Computed values

formula  case  theory  remark  energy to move an interstitial solute from bulk Mo to the free surface, solute as found on cleavage (negative if bound) [eV]
N at the Σ19 (116)[1-10] symmetric tilt grain boundary in bcc Mo  1 solute atom per 0.61 nm²  DFT-r2SCAN  not checked against measurements  -2.57